First-principles data

ordered GeS1.5Se0.5 [P-3m1]; r2SCAN+D3(BJ); formation energy per atom -0.3 eV atom⁻¹
HfTaGa [Ima2]; GGA-PBEsol; formation energy per atom -0.4 eV atom⁻¹
Ba3NbO9SrTa [P3m1]; r2SCAN meta-GGA; formation energy per atom -3.2 eV atom⁻¹
Ru2Ta5V3W2 [I4mm]; r2SCAN+SOC; formation energy per atom -0.2 eV atom⁻¹
CdPbSe2Te2Zn2 [Cm]; GGA-PBEsol; formation energy per atom -0.4 eV atom⁻¹
Ag2AlGaSSe3 [P1]; rev-vdW-DF2 (remark: doubtful: it includes the strain energy of another functional's geometry); formation energy per atom -0.6 eV atom⁻¹
RuScTi [P-62m]; HSE06 hybrid DFT; formation energy per atom -0.5 eV atom⁻¹
HfN6TiZr4 [P3m1]; MS2 (remark: doubtful: it includes the strain energy of another functional's geometry); formation energy per atom -1.9 eV atom⁻¹
Ag2Br6Te [R-3]; HSE06+D3(BJ); formation energy per atom -0.6 eV atom⁻¹
AgAuLi6O2 [P-6m2]; LAK (remark: doubtful: it includes the strain energy of another functional's geometry); formation energy per atom -1.2 eV atom⁻¹
CuS3Si [C2/m]; rVV10; formation energy per atom -0.5 eV atom⁻¹
Ba2Bi2O2Se3 [C2/m]; r2SCAN+D3(BJ) (remark: doubtful: it includes the strain energy of another functional's geometry); formation energy per atom -1.7 eV atom⁻¹
GaMn2Ti [Fm-3m]; MACE-MPA-0 (machine-learned potential); formation energy per atom -0.3 eV atom⁻¹
VW2 [C2/m]; HSE06 hybrid DFT; formation energy per atom -0.1 eV atom⁻¹
Mn3Fe2RuNi3Ga3 [Imm2]; r2SCAN+rVV10; formation energy per atom -0.2 eV atom⁻¹
Si4W3 [I4/mmm]; DFT-LDA (remark: doubtful: it includes the strain energy of another functional's geometry); formation energy per atom -0.4 eV atom⁻¹